{"formula": "amorphous InGaZnO4 (a-InGaZnO4)", "case": "O atom (bonded to 2 In and 1 Ga; to 2 In, 1 Ga and 1 Zn without the defect; 2.38 Å from the defect) at an O vacancy holding one H (charge +1; as H on metal; the missing O was bonded to 3 In and 1 Zn; nearest metals Zn at 1.8 Å, In at 2.1 Å, In at 2.4 Å, In at 2.5 Å and Ga at 3.6 Å)", "xc": "r2SCAN", "remark": "not checked against measurements; a learned potential made the glass; without the cell's charged background, about 0.2 eV higher per unit of positive charge; with the core hole its sign may differ", "O 1s binding energy shift without final-state effects, relative to the O average in the defect-free film [eV]": 0.64, "initial-state O 1s core-level shift (CLS) from the same atom's binding energy in the pristine structure [eV]": 0.35}